Task: estimate the HSE12s result for a (10-10)-oriented trigonal La1 N2 V1 surface [P3121, #152] (6.4 Å film).
Answer: electronic density of states near the Fermi level (within about 0.2 eV) 0.262 states/eV per atom, spin polarization near the Fermi level 13.27 % and largest single-site spin moment (m_max) 1.180 μ_B

Task: estimate the DFT-HSE06 result for monoclinic Cu1 Ni3 Sb1 Sn2 [Cm, #8].
Answer: electronic density of states near the Fermi level (within about 0.4 eV) 0.309 states/eV per atom

Q: What does HSE12 give for Zr2FePtSb2 [I-42d]?
A: The calculated maximum gap around the Fermi energy is 1.722 eV and the calculated electronic gap between occupied and empty levels is 1.722 eV.

Q: What does DFT-PBEsol give for a neutral lanthanum-site vacancy in tetragonal La2 Sb2 Y1 [P4/mbm, #127] (30-atom cell)?
A: The electronic density of states near the Fermi level (within about 0.4 eV) is 0.831 states/eV per atom.

Task: estimate the DFT-PBEsol result for substitutional niobium on the aluminum site in CsCl-type FeAl (1 in 16).
Answer: electronic density of states near the Fermi level (within about 0.4 eV) 1.106 states/eV per atom, spin polarization near the Fermi level -50.68 % and largest single-site spin moment (m_max) 0.885 μ_B

Task: estimate the DFT-r2SCAN result for the (100) surface of La2NBi [P4/nmm] (9.5 Å film).
Answer: calculated min. direct gap 0.736 eV

Q: What does DFT-r2SCAN give for orthorhombic Nb1 V1 W1 [Imma, #74]?
A: The electronic density of states near the Fermi level (within about 0.4 eV) is 0.503 states/eV per atom.

Task: estimate the DFT-r2SCAN result for the (010) surface of BiGaSe3 [P21/m] (11.7 Å film).
Answer: CBM depth below vacuum 4.16 eV

Q: What does DFT-r2SCAN give for monoclinic Cr1 V3 [C2/m, #12]?
A: The bulk elastic modulus is 211 GPa.

Q: What does DFT (LDA) give for a neutral P vacancy (site 1 of 3) in In8P3As4Sb [R3m] (48-atom cell) (remark: doubtful)?
A: The cell spin magnetic moment is 0.000 μ_B and the largest single-site spin moment (m_max) is 0.000 μ_B.

Task: estimate the N12 result for the (010) surface of InAl2P3 [Cc] (5.9 Å film) (remark: doubtful: it includes the strain energy of another functional's geometry).
Answer: surface formation energy 0.82 J m-2

Task: estimate the DFT-PBEsol result for UAg2Tl2Se4 [C2/m].
Answer: smallest interatomic separation 2.608 Å